Relaxed structures from a DFT study of these cases:
- an O dangling bond (backed by one Si) with added CH3 near the interface of SiO2 on Si0.75Ge0.25(001) strained to Si
- an O dangling bond (backed by one Si) near the interface of SiO2 on Si0.75Ge0.25(001) strained to Si

They can include metastable forms and reference structures, such as a clean host or a free molecule. Learned potentials proposed many of the starting structures, and made any amorphous part.

A periodic cell (CGe20H8O69Si113), relaxed in r2SCAN:
211
Lattice="10.8886 0 0 0 10.8886 0 0.5327 0.1803 30.2467" pbc="T T T"
O 2.815 8.209 0.153
O 8.322 2.719 0.263
Si 4.405 4.117 0.629
Si 1.657 7.114 0.597
Si 3.94 9.329 0.624
Si 1.282 1.298 0.708
Si 9.146 9.113 0.75
Si 7.248 1.574 0.777
Si 7.454 7.388 0.764
Si 9.427 3.794 0.858
Si 2.814 5.421 1.838
Si 5.581 8.213 1.942
Si 2.828 0.052 1.964
Si 8.311 5.537 1.984
Si 0.098 8.212 1.971
Si 5.678 2.779 2.059
Si 8.294 10.857 2.101
Si 0.045 2.619 2.18
Si 4.213 1.411 3.327
Si 1.503 4.08 3.316
Si 4.204 6.781 3.255
Si 1.473 9.565 3.341
Si 6.992 4.159 3.407
Si 9.701 6.816 3.381
Si 6.853 9.557 3.41
Si 9.616 1.285 3.522
Si 2.872 8.179 4.65
Si 2.875 2.768 4.71
Ge 5.528 5.456 4.748
Si 8.297 8.195 4.713
Ge 5.508 0.029 4.789
Si 8.311 2.763 4.781
Ge 0.142 5.418 4.76
Ge 0.127 10.828 4.842
Ge 1.538 6.841 6.128
Ge 6.945 6.846 6.146
Si 4.155 9.505 6.138
Ge 1.521 1.402 6.151
Ge 6.931 1.415 6.176
Si 4.189 4.084 6.158
Si 9.664 4.065 6.179
Si 9.612 9.484 6.191
Si 5.548 2.762 7.549
Si 8.304 5.434 7.52
Si 2.868 5.453 7.541
Si 5.544 8.199 7.527
Si 11.005 8.158 7.53
Si 2.845 10.878 7.53
Si 8.293 10.892 7.546
Si 11.016 2.73 7.557
Si 4.186 1.384 8.87
Si 9.639 1.374 8.916
Si 1.514 4.074 8.893
Si 6.95 4.087 8.899
Si 4.205 6.835 8.909
Si 9.653 6.795 8.88
Si 1.479 9.518 8.886
Si 6.917 9.539 8.893
Si 8.296 8.165 10.218
Si 2.883 2.742 10.269
Si 8.3 2.749 10.292
Ge 5.573 5.442 10.29
Ge 11.003 5.406 10.271
Si 2.85 8.203 10.274
Ge 5.525 10.913 10.269
Ge 10.995 10.862 10.295
Si 9.597 9.474 11.644
Ge 1.535 1.373 11.678
Ge 6.891 1.418 11.702
Si 4.22 4.07 11.693
Si 9.657 4.065 11.704
Ge 1.514 6.793 11.672
Ge 6.979 6.833 11.695
Si 4.166 9.569 11.681
Si 11.04 2.718 13.047
Si 10.936 8.104 13.006
Si 5.558 8.237 12.995
Si 8.224 10.824 12.985
Si 2.912 5.433 13.067
Si 8.335 5.432 13.095
Si 2.859 10.905 13.133
Si 5.536 2.783 13.161
Si 9.608 1.287 14.248
Si 1.421 9.43 14.313
Si 1.556 4.056 14.407
Si 4.27 6.887 14.37
Si 6.88 9.527 14.427
Si 6.978 4.134 14.502
Si 9.647 6.799 14.498
Si 4.184 1.419 14.56
Si 10.898 10.749 15.583
Si 8.376 2.65 15.699
Si 2.809 8.161 15.699
Ge 11.091 5.41 15.815
Ge 5.77 5.739 15.84
Si 8.271 8.218 15.803
Si 3.026 2.971 15.945
Ge 5.58 10.917 15.903
O 1.075 0.886 16.294
Si 10.078 3.616 16.98
Si 7.302 1.16 17.147
Si 4.209 4.601 17.079
Si 1.818 6.574 17.116
Si 3.958 9.615 17.095
Si 9.42 9.754 17.094
Si 0.81 2.003 17.439
O 2.317 2.62 17.446
Ge 6.936 7.18 17.498
O 3.029 5.604 17.648
O 8.371 10.903 17.65
H 3.027 10.54 17.799
O 5.019 3.977 18.347
H 9.652 3.978 18.344
O 6.806 2.01 18.45
O 1.109 7.216 18.432
O 9.997 8.968 18.418
Si 5.338 8.564 18.611
O 11.198 1.201 18.756
Si 6.325 3.41 19.101
O 7.552 4.478 19.138
O 9.594 6.414 19.174
Si 10.634 7.668 19.16
Si 8.012 6.031 19.374
O 5.947 9.846 19.464
O 4.743 7.533 19.751
Si 10.911 1.227 20.341
O 5.858 3.121 20.605
O 9.321 1.165 20.707
O 11.042 8.122 20.659
O 0.671 2.587 20.895
O 4.654 0.797 21.007
O 7.756 6.334 20.963
Si 5.633 10.404 20.958
O 0.692 10.767 20.965
O 3.26 2.962 21.2
Si 4.545 7.665 21.36
Si 4.725 2.354 21.453
Si 10.925 9.424 21.606
O 7.029 10.883 21.598
O 1.562 4.938 21.699
O 3.025 7.238 21.707
Si 8.59 0.242 21.838
Si 1.795 3.329 21.789
O 4.894 9.203 21.769
O 9.344 9.697 21.851
O 5.528 6.692 22.181
Si 7.02 6.123 22.4
Si 2.338 6.057 22.582
H 2.347 0.909 22.948
O 6.987 4.564 22.856
O 5.21 2.537 22.988
O 0.78 9.163 23.007
O 8.771 0.955 23.269
O 1.652 2.858 23.326
O 3.513 5.26 23.345
O 7.711 6.977 23.593
O 1.364 6.703 23.688
C 1.948 1.531 23.755
Si 6.21 3.509 23.823
H 1.039 1.063 24.134
Si 0.668 8.067 24.191
O 10.023 7.744 24.492
H 2.688 1.576 24.555
O 7.229 2.567 24.649
Si 8.119 1.219 24.719
O 5.355 4.355 24.902
Si 3.946 5.142 24.887
Si 8.581 7.223 24.936
O 7.22 10.817 25.154
O 4.128 6.625 25.504
O 1.356 8.656 25.511
O 2.782 4.324 25.628
O 9.359 1.464 25.728
O 8.713 5.816 25.745
O 7.958 8.372 25.904
O 5.446 8.883 25.981
H 2.851 10.6 26.123
Si 6.905 9.579 26.164
O 0.767 2.733 26.398
Si 4.565 7.682 26.645
Si 2.151 9.438 26.68
Si 10.171 2.261 26.873
Si 2.051 3.606 26.855
O 9.347 3.618 27.223
Si 8.973 5.201 27.222
O 3.246 8.383 27.281
O 3.131 2.623 27.556
O 5.309 4.164 27.654
O 6.966 10.209 27.662
O 5.412 6.849 27.759
O 1.098 9.961 27.795
O 1.64 4.771 27.89
O 10.198 6.042 27.901
O 5.385 1.458 27.965
O 10.357 1.201 28.093
O 7.615 5.385 28.073
Si 4.578 2.832 28.24
Si 6.03 5.462 28.332
Si 6.167 0.249 28.722
Si 0.574 5.556 28.801
Si 11.024 10.784 28.803
O 9.913 9.768 29.418
O 1.363 6.775 29.513
O 5.111 10.204 29.526
H 7.709 7.332 29.575
O 7.219 0.954 29.717
O 4.424 3.126 29.83
O 10.881 4.51 29.875
O 5.764 5.381 29.938
H 2.338 2.431 29.971
O 0.961 0.364 30.107

A periodic cell (CGe20H8O69Si113), relaxed in r2SCAN:
211
Lattice="10.8886 0 0 0 10.8886 0 0.5327 0.1803 30.2467" pbc="T T T"
O 2.82 8.21 0.154
O 8.326 2.72 0.263
Si 4.41 4.118 0.629
Si 1.661 7.115 0.597
Si 3.945 9.33 0.625
Si 1.287 1.299 0.709
Si 7.252 1.574 0.777
Si 7.459 7.389 0.764
Si 9.15 9.114 0.75
Si 9.432 3.795 0.858
Si 2.818 5.421 1.839
Si 5.585 8.213 1.942
Si 2.833 0.053 1.964
Si 8.315 5.537 1.984
Si 0.102 8.213 1.972
Si 5.683 2.78 2.059
Si 8.298 10.857 2.101
Si 0.049 2.619 2.181
Si 4.218 1.411 3.327
Si 1.507 4.081 3.317
Si 4.208 6.782 3.255
Si 1.478 9.566 3.341
Si 6.997 4.16 3.407
Si 9.705 6.816 3.381
Si 6.857 9.558 3.41
Si 9.62 1.286 3.523
Si 2.876 8.18 4.65
Si 2.879 2.769 4.71
Ge 5.532 5.457 4.748
Si 8.301 8.196 4.714
Ge 5.513 0.03 4.789
Si 8.315 2.763 4.781
Ge 0.146 5.418 4.76
Ge 0.131 10.828 4.842
Ge 1.542 6.842 6.128
Ge 6.949 6.846 6.146
Si 4.16 9.506 6.138
Ge 1.525 1.403 6.151
Ge 6.935 1.416 6.176
Si 4.193 4.085 6.158
Si 9.668 4.066 6.179
Si 9.616 9.485 6.191
Si 5.552 2.763 7.549
Si 8.308 5.435 7.52
Si 2.872 5.453 7.541
Si 5.548 8.2 7.527
Si 11.009 8.159 7.53
Si 2.849 10.878 7.53
Si 8.297 10.892 7.546
Si 11.02 2.731 7.557
Si 4.19 1.385 8.87
Si 9.643 1.375 8.916
Si 1.518 4.074 8.893
Si 6.954 4.088 8.899
Si 4.21 6.835 8.909
Si 9.657 6.795 8.88
Si 1.483 9.519 8.886
Si 6.921 9.54 8.894
Si 8.3 8.166 10.218
Si 2.887 2.743 10.269
Si 8.304 2.75 10.292
Ge 5.577 5.442 10.29
Ge 11.007 5.406 10.271
Si 2.854 8.204 10.274
Ge 5.529 10.914 10.269
Ge 11 10.863 10.295
Si 9.601 9.475 11.644
Ge 1.539 1.373 11.678
Ge 6.895 1.418 11.702
Si 4.224 4.07 11.693
Si 9.661 4.065 11.704
Ge 1.518 6.794 11.672
Ge 6.983 6.834 11.695
Si 4.17 9.569 11.681
Si 11.044 2.719 13.047
Si 10.94 8.104 13.006
Si 5.562 8.238 12.995
Si 8.228 10.825 12.985
Si 2.915 5.434 13.067
Si 8.339 5.433 13.095
Si 2.863 10.906 13.133
Si 5.54 2.784 13.161
Si 9.612 1.288 14.248
Si 1.425 9.43 14.313
Si 1.56 4.056 14.407
Si 4.274 6.887 14.37
Si 6.884 9.528 14.427
Si 6.982 4.135 14.502
Si 9.651 6.8 14.498
Si 4.189 1.42 14.56
Si 10.901 10.749 15.583
Si 8.38 2.651 15.698
Si 2.813 8.161 15.699
Ge 11.095 5.411 15.815
Ge 5.774 5.739 15.84
Si 8.275 8.218 15.803
Si 3.029 2.971 15.945
Ge 5.584 10.918 15.903
O 1.078 0.888 16.293
Si 10.082 3.616 16.98
Si 7.306 1.16 17.147
Si 4.213 4.601 17.079
Si 1.822 6.574 17.115
Si 3.962 9.616 17.095
Si 9.424 9.754 17.094
Si 0.813 2.003 17.439
O 2.321 2.622 17.446
Ge 6.939 7.18 17.498
O 3.033 5.604 17.648
O 8.375 10.904 17.65
H 3.031 10.541 17.799
O 5.022 3.978 18.348
H 9.654 3.979 18.343
O 6.81 2.01 18.45
O 1.113 7.217 18.432
O 10 8.969 18.418
Si 5.342 8.564 18.611
O 11.201 1.202 18.755
Si 6.329 3.411 19.102
O 7.555 4.478 19.14
O 9.597 6.414 19.174
Si 10.637 7.669 19.16
Si 8.015 6.031 19.374
O 5.95 9.846 19.464
O 4.747 7.533 19.751
Si 10.914 1.227 20.34
O 5.861 3.121 20.605
O 9.324 1.166 20.707
O 11.045 8.122 20.658
O 0.675 2.587 20.893
O 4.658 0.796 21.008
O 7.76 6.335 20.963
Si 5.637 10.404 20.959
O 0.695 10.767 20.964
O 3.264 2.961 21.204
Si 4.549 7.665 21.36
Si 4.729 2.354 21.454
Si 10.929 9.425 21.605
O 7.033 10.883 21.598
O 1.566 4.938 21.7
O 3.029 7.238 21.708
Si 8.594 0.242 21.838
Si 1.798 3.329 21.79
O 4.898 9.203 21.769
O 9.348 9.698 21.852
O 5.532 6.691 22.181
Si 7.024 6.124 22.4
Si 2.342 6.057 22.582
O 6.992 4.564 22.856
H 2.341 0.907 22.95
O 5.215 2.536 22.989
O 0.785 9.163 23.006
O 8.775 0.956 23.27
O 1.65 2.857 23.326
O 3.516 5.26 23.346
O 7.714 6.978 23.593
O 1.368 6.704 23.689
C 1.943 1.53 23.757
Si 6.215 3.51 23.824
H 1.032 1.065 24.135
Si 0.673 8.068 24.191
O 10.027 7.746 24.491
H 2.682 1.575 24.557
Si 8.123 1.22 24.72
O 7.234 2.568 24.651
O 5.359 4.357 24.902
Si 3.949 5.142 24.888
Si 8.585 7.224 24.936
O 7.223 10.818 25.154
O 4.13 6.625 25.505
O 1.36 8.658 25.51
O 2.786 4.322 25.627
O 9.364 1.464 25.728
O 8.719 5.818 25.745
O 7.962 8.373 25.904
O 5.45 8.883 25.981
H 2.855 10.601 26.121
Si 6.909 9.58 26.164
O 0.771 2.733 26.4
Si 4.568 7.682 26.645
Si 2.155 9.44 26.679
Si 10.175 2.262 26.873
Si 2.055 3.606 26.855
O 9.35 3.619 27.223
Si 8.977 5.202 27.222
O 3.25 8.385 27.281
O 3.135 2.624 27.558
O 5.312 4.165 27.654
O 6.97 10.21 27.662
O 5.415 6.85 27.76
O 1.101 9.963 27.793
O 1.644 4.773 27.889
O 10.201 6.043 27.902
O 5.389 1.459 27.965
O 10.36 1.202 28.094
O 7.619 5.386 28.072
Si 4.581 2.833 28.241
Si 6.033 5.463 28.332
Si 6.171 0.25 28.722
Si 0.578 5.556 28.801
Si 11.029 10.786 28.803
O 9.919 9.769 29.418
O 1.367 6.776 29.514
O 5.115 10.205 29.526
H 7.713 7.333 29.575
O 7.223 0.955 29.717
O 4.429 3.127 29.831
O 10.886 4.51 29.876
O 5.768 5.382 29.938
H 2.343 2.433 29.974
O 0.967 0.366 30.106

A periodic cell (CGe20H8O69Si113), relaxed in r2SCAN:
211
Lattice="10.8886 0 0 0 10.8886 0 0.5327 0.1803 30.2467" pbc="T T T"
O 2.813 8.208 0.152
O 8.32 2.718 0.261
Si 4.404 4.116 0.628
Si 1.655 7.113 0.596
Si 3.939 9.328 0.623
Si 1.281 1.297 0.707
Si 9.144 9.112 0.749
Si 7.246 1.572 0.776
Si 7.453 7.386 0.762
Si 9.426 3.793 0.856
Si 2.812 5.42 1.837
Si 5.579 8.212 1.941
Si 2.827 0.051 1.963
Si 8.309 5.535 1.982
Si 0.096 8.211 1.97
Si 5.676 2.778 2.057
Si 8.292 10.855 2.1
Si 0.043 2.618 2.179
Si 4.212 1.41 3.325
Si 1.501 4.079 3.315
Si 4.202 6.78 3.254
Si 1.472 9.564 3.34
Si 6.99 4.158 3.405
Si 9.699 6.814 3.379
Si 6.851 9.556 3.409
Si 9.614 1.284 3.521
Si 2.87 8.178 4.648
Si 2.873 2.767 4.709
Ge 5.526 5.455 4.746
Si 8.295 8.194 4.712
Ge 5.506 0.028 4.787
Si 8.309 2.762 4.78
Ge 0.14 5.417 4.759
Ge 0.125 10.826 4.84
Ge 1.519 1.401 6.149
Ge 1.536 6.84 6.126
Ge 6.943 6.845 6.144
Si 4.153 9.504 6.137
Ge 6.929 1.414 6.174
Si 4.187 4.083 6.156
Si 9.662 4.064 6.177
Si 9.61 9.483 6.19
Si 5.546 2.761 7.547
Si 8.302 5.433 7.519
Si 2.866 5.451 7.539
Si 5.542 8.198 7.526
Si 11.004 8.157 7.529
Si 2.843 10.877 7.529
Si 8.291 10.89 7.544
Si 11.014 2.729 7.556
Si 4.184 1.383 8.868
Si 9.637 1.373 8.915
Si 1.512 4.072 8.892
Si 6.948 4.086 8.897
Si 4.204 6.833 8.907
Si 9.651 6.793 8.878
Si 1.477 9.517 8.885
Si 6.915 9.538 8.892
Si 8.294 8.164 10.216
Si 2.881 2.741 10.267
Si 8.298 2.748 10.29
Ge 5.571 5.44 10.288
Ge 11.001 5.404 10.269
Si 2.848 8.202 10.272
Ge 5.523 10.912 10.267
Ge 10.994 10.861 10.293
Si 9.595 9.473 11.643
Ge 1.533 1.372 11.676
Ge 6.89 1.416 11.7
Si 4.218 4.069 11.691
Si 9.655 4.064 11.702
Ge 1.512 6.792 11.67
Ge 6.976 6.832 11.693
Si 4.164 9.568 11.68
Si 11.038 2.717 13.045
Si 10.935 8.102 13.005
Si 5.556 8.236 12.993
Si 8.222 10.823 12.983
Si 2.909 5.432 13.066
Si 8.333 5.431 13.094
Si 2.857 10.904 13.131
Si 5.535 2.782 13.159
Si 9.606 1.286 14.247
Si 1.419 9.428 14.311
Si 1.554 4.055 14.405
Si 4.268 6.886 14.368
Si 6.878 9.526 14.426
Si 6.976 4.133 14.5
Si 9.645 6.798 14.497
Si 4.183 1.418 14.558
Si 10.896 10.748 15.582
Si 8.374 2.649 15.698
Si 2.807 8.159 15.697
Ge 11.089 5.409 15.814
Ge 5.768 5.738 15.838
Si 8.269 8.216 15.802
Si 3.023 2.97 15.942
Ge 5.578 10.916 15.902
O 1.073 0.885 16.292
Si 10.076 3.614 16.979
Si 7.3 1.158 17.146
Si 4.207 4.599 17.077
Si 1.816 6.572 17.114
Si 3.956 9.613 17.094
Si 9.418 9.752 17.092
Si 0.808 2.002 17.437
O 2.316 2.62 17.444
Ge 6.934 7.179 17.496
O 3.027 5.602 17.646
O 8.37 10.902 17.649
H 3.025 10.539 17.798
O 5.017 3.975 18.345
H 9.651 3.976 18.343
O 6.804 2.008 18.449
O 1.107 7.215 18.431
O 9.995 8.966 18.416
Si 5.336 8.562 18.61
O 11.197 1.201 18.754
Si 6.323 3.409 19.1
O 7.55 4.476 19.137
O 9.592 6.412 19.172
Si 10.632 7.667 19.159
Si 8.01 6.029 19.372
O 5.945 9.845 19.462
O 4.743 7.531 19.75
Si 10.909 1.226 20.339
O 5.855 3.121 20.603
O 9.319 1.165 20.706
O 11.04 8.121 20.657
O 0.669 2.587 20.893
O 4.652 0.796 21.006
O 7.754 6.333 20.96
Si 5.632 10.404 20.956
O 0.69 10.766 20.963
O 3.258 2.961 21.203
Si 4.544 7.664 21.359
Si 4.723 2.353 21.452
Si 10.924 9.424 21.604
O 7.027 10.883 21.596
O 1.56 4.938 21.697
O 3.024 7.237 21.706
Si 8.589 0.241 21.836
Si 1.792 3.329 21.788
O 4.893 9.203 21.767
O 9.342 9.697 21.85
O 5.527 6.691 22.181
Si 7.019 6.122 22.398
Si 2.337 6.056 22.58
H 2.331 0.908 22.946
O 6.986 4.563 22.854
O 5.209 2.535 22.987
O 0.779 9.162 23.005
O 8.769 0.955 23.268
O 1.644 2.86 23.325
O 3.511 5.259 23.343
O 7.712 6.976 23.59
O 1.363 6.703 23.687
C 1.936 1.532 23.754
Si 6.209 3.508 23.822
H 1.026 1.068 24.135
Si 0.668 8.067 24.19
O 10.023 7.744 24.492
H 2.677 1.575 24.552
O 7.228 2.566 24.649
Si 8.117 1.218 24.718
O 5.353 4.354 24.9
Si 3.944 5.141 24.886
Si 8.581 7.222 24.934
O 7.217 10.816 25.152
O 4.125 6.623 25.503
O 1.356 8.658 25.507
O 2.78 4.32 25.626
O 9.358 1.462 25.727
O 8.713 5.816 25.743
O 7.956 8.371 25.902
O 5.444 8.881 25.979
H 2.851 10.599 26.125
Si 6.903 9.578 26.162
O 0.765 2.731 26.397
Si 4.562 7.68 26.643
Si 2.15 9.438 26.679
Si 10.169 2.26 26.872
Si 2.05 3.605 26.853
O 9.345 3.617 27.221
Si 8.971 5.2 27.22
O 3.244 8.382 27.28
O 3.129 2.623 27.556
O 5.307 4.163 27.653
O 6.964 10.208 27.66
O 5.41 6.848 27.758
O 1.095 9.96 27.793
O 1.638 4.771 27.887
O 10.196 6.041 27.9
O 5.383 1.457 27.964
O 10.355 1.2 28.092
O 7.613 5.384 28.071
Si 4.575 2.831 28.24
Si 6.028 5.461 28.331
Si 6.165 0.248 28.721
Si 0.572 5.555 28.799
Si 11.022 10.783 28.802
O 9.911 9.767 29.416
O 1.361 6.774 29.512
O 5.109 10.203 29.525
H 7.707 7.331 29.573
O 7.217 0.953 29.715
O 4.423 3.126 29.83
O 10.88 4.508 29.873
O 5.762 5.38 29.936
H 2.337 2.429 29.971
O 0.96 0.363 30.105

A periodic cell (CGe20H8O69Si113), relaxed in r2SCAN:
211
Lattice="10.8886 0 0 0 10.8886 0 0.5327 0.1803 30.2467" pbc="T T T"
O 2.808 8.207 0.141
O 8.315 2.717 0.25
Si 4.398 4.115 0.616
Si 1.65 7.112 0.584
Si 3.933 9.327 0.612
Si 1.275 1.296 0.696
Si 9.139 9.111 0.737
Si 7.241 1.571 0.765
Si 9.42 3.792 0.845
Si 7.447 7.386 0.751
Si 2.807 5.419 1.826
Si 5.574 8.211 1.93
Si 2.821 0.05 1.952
Si 5.671 2.777 2.046
Si 8.304 5.535 1.971
Si 0.09 8.21 1.959
Si 8.287 10.854 2.089
Si 0.038 2.617 2.168
Si 4.197 6.78 3.242
Si 4.206 1.409 3.314
Si 1.496 4.078 3.304
Si 1.466 9.563 3.329
Si 6.985 4.157 3.394
Si 9.694 6.814 3.368
Si 6.846 9.555 3.398
Si 9.609 1.283 3.51
Si 2.865 8.177 4.637
Si 2.868 2.766 4.697
Ge 0.135 5.416 4.747
Ge 5.521 5.454 4.735
Si 8.29 8.193 4.701
Si 8.304 2.761 4.768
Ge 0.12 10.826 4.829
Ge 5.501 10.916 4.776
Ge 1.514 1.4 6.138
Si 4.182 4.082 6.145
Ge 1.531 6.839 6.115
Ge 6.938 6.844 6.133
Si 4.148 9.503 6.126
Ge 6.924 1.413 6.163
Si 9.657 4.063 6.166
Si 9.605 9.482 6.179
Si 11.009 2.728 7.544
Si 5.541 2.76 7.536
Si 8.297 5.432 7.507
Si 2.861 5.451 7.528
Si 5.537 8.197 7.514
Si 10.998 8.156 7.517
Si 2.838 10.876 7.517
Si 8.286 10.89 7.533
Si 4.179 1.382 8.857
Si 9.632 1.372 8.903
Si 1.507 4.072 8.88
Si 6.943 4.085 8.886
Si 4.199 6.832 8.896
Si 9.646 6.792 8.867
Si 1.472 9.516 8.874
Si 6.91 9.537 8.881
Si 8.289 8.163 10.205
Si 2.876 2.74 10.256
Si 8.293 2.747 10.279
Ge 5.566 5.44 10.277
Ge 10.996 5.404 10.258
Si 2.843 8.201 10.261
Ge 5.518 10.911 10.256
Ge 10.989 10.86 10.282
Si 9.59 9.472 11.632
Ge 1.528 1.371 11.665
Ge 6.885 1.416 11.689
Si 4.213 4.068 11.68
Si 9.65 4.063 11.691
Ge 1.507 6.791 11.659
Ge 6.971 6.831 11.682
Si 4.159 9.567 11.668
Si 11.033 2.717 13.034
Si 10.93 8.102 12.993
Si 5.551 8.235 12.982
Si 8.217 10.822 12.972
Si 5.529 2.781 13.148
Si 2.905 5.431 13.054
Si 8.328 5.43 13.082
Si 2.852 10.903 13.12
Si 9.601 1.285 14.235
Si 1.414 9.428 14.3
Si 1.549 4.054 14.394
Si 4.263 6.885 14.357
Si 6.874 9.525 14.415
Si 4.178 1.417 14.547
Si 6.971 4.132 14.489
Si 9.64 6.797 14.485
Si 10.891 10.747 15.57
Si 8.369 2.648 15.686
Si 2.802 8.159 15.686
Ge 11.085 5.408 15.802
Ge 5.764 5.738 15.827
Si 8.264 8.216 15.79
Si 3.018 2.969 15.932
Ge 5.574 10.915 15.89
O 1.068 0.884 16.281
Si 10.071 3.614 16.967
Si 7.295 1.158 17.134
Si 4.202 4.598 17.066
Si 1.812 6.572 17.103
Si 3.951 9.613 17.082
Si 9.413 9.752 17.081
Si 0.803 2.001 17.426
O 2.311 2.619 17.433
Ge 6.929 7.178 17.485
O 3.022 5.602 17.635
O 8.365 10.902 17.637
H 3.02 10.538 17.786
O 5.013 3.976 18.334
H 9.646 3.976 18.331
O 6.8 2.008 18.437
O 1.103 7.215 18.419
O 9.99 8.966 18.405
Si 5.331 8.562 18.598
O 11.191 1.201 18.743
Si 6.319 3.409 19.088
O 7.546 4.476 19.125
Si 10.627 7.667 19.147
O 9.587 6.412 19.161
Si 8.005 6.029 19.361
O 5.94 9.845 19.451
O 4.736 7.531 19.738
Si 10.904 1.225 20.328
O 5.852 3.12 20.592
O 11.035 8.12 20.645
O 9.315 1.164 20.695
O 0.665 2.586 20.883
O 7.75 6.332 20.95
Si 5.627 10.403 20.945
O 4.648 0.795 20.994
O 0.685 10.765 20.951
O 3.254 2.961 21.189
Si 4.538 7.664 21.347
Si 4.719 2.353 21.44
Si 10.919 9.423 21.592
O 7.022 10.882 21.585
O 1.556 4.937 21.686
O 3.019 7.237 21.695
Si 8.584 0.24 21.825
Si 1.789 3.328 21.777
O 4.888 9.202 21.756
O 9.338 9.696 21.838
O 5.522 6.69 22.168
Si 7.014 6.122 22.387
Si 2.332 6.056 22.569
O 6.981 4.562 22.843
H 2.338 0.909 22.933
O 5.204 2.535 22.976
O 0.774 9.161 22.994
O 8.764 0.953 23.258
O 1.644 2.857 23.313
O 3.506 5.259 23.333
O 7.705 6.976 23.58
C 1.94 1.53 23.741
O 1.357 6.702 23.676
Si 6.204 3.508 23.81
H 1.03 1.062 24.119
Si 0.662 8.067 24.178
H 2.679 1.573 24.541
O 10.017 7.745 24.479
O 7.223 2.566 24.637
Si 8.111 1.217 24.707
O 5.349 4.355 24.889
Si 3.939 5.14 24.875
Si 8.575 7.222 24.923
O 7.211 10.815 25.141
O 4.119 6.622 25.493
O 1.35 8.656 25.497
O 2.776 4.319 25.615
O 9.352 1.462 25.716
O 8.708 5.816 25.732
O 7.95 8.37 25.891
O 5.438 8.881 25.969
H 2.845 10.599 26.112
Si 6.898 9.577 26.151
O 0.76 2.73 26.386
Si 4.557 7.68 26.633
Si 2.144 9.438 26.668
Si 2.044 3.603 26.842
Si 10.164 2.259 26.86
O 9.34 3.617 27.21
Si 8.966 5.199 27.209
O 3.239 8.382 27.269
O 3.123 2.621 27.545
O 5.301 4.162 27.642
O 6.959 10.207 27.65
O 5.404 6.848 27.748
O 1.09 9.96 27.782
O 1.632 4.769 27.876
O 10.19 6.041 27.889
O 5.378 1.457 27.953
O 10.349 1.2 28.081
O 7.608 5.383 28.059
Si 4.57 2.83 28.228
Si 6.022 5.46 28.32
Si 6.16 0.248 28.71
Si 0.567 5.554 28.788
Si 11.017 10.783 28.791
O 9.906 9.767 29.405
O 1.356 6.773 29.501
O 5.103 10.202 29.513
H 7.702 7.329 29.562
O 7.212 0.952 29.704
O 4.418 3.124 29.819
O 10.874 4.507 29.863
O 5.758 5.378 29.925
H 2.331 2.429 29.96
O 0.954 0.362 30.094
